DFT results

We ran SCAN on Si5C3Ge2 in Imm2 ((001) biaxial strain, ε = +2%) and found that its N(E) within ~0.2 eV of E_F is 0.086 states/eV per atom.